Calculated properties

vanadium chromium manganese germanide (VCrMnGe) (F-43m), uniaxial [110] strain of -2.4% | r2SCAN (remark: doubtful) | net magnetic moment 0.50 μB/atom